Simulation summary

ZB indium phosphide, Ru_In, 1×10²⁰ cm⁻³ of defects in the +1 charge state, neglecting phonon-carrier scattering / r2SCAN + T-matrix and Boltzmann transport (remark: this method missed its lab check on dopants that give free carriers) / average phonon-defect scattering rate at 0.5 THz due to the mass difference only: 0.00075 ns⁻¹ / average phonon-defect scattering rate at 1 THz due to the mass difference only: 0.017 ns⁻¹ / average phonon-defect scattering rate at 1.5 THz due to the mass difference only: 0.18 ns⁻¹ / average phonon-defect scattering rate at 2 THz due to the mass difference only: 1.5 ns⁻¹ / average phonon-defect scattering rate at 3 THz due to the mass difference only: 2.7 ns⁻¹